At the r2SCAN + defect scattering theory level, a native Al interstitial (Al_i) in Al3Zr (Pm-3m) (remark: not checked against measurements; another form may be the real one) shows a Δρ0/c in the dilute limit of 13.8 μΩ cm per at.%.